DFT results

According to r2SCAN+U, CaLaNiFeO6 [Pc, #7] (for T = 600 K) has an a-axis phonon thermal conductivity κph of 2.2 W/m·K, a κph ∥ b of 2.0 W/m·K and a LTC along the c-axis of 2.1 W/m·K. According to r²SCAN, Bi(SeO3)Cl [Pnma, #62] (for T = 300 K) has an a-axis phonon thermal conductivity κph of 1.0 W/m·K, a κph ∥ b of 1.3 W/m·K and a LTC along the c-axis of 0.74 W/m·K.